Computed values

## Al5Ga3P4As4 in P1
PET-OMat-S (machine-learned potential) results
cell volume per atom: 17.8 Å³/atom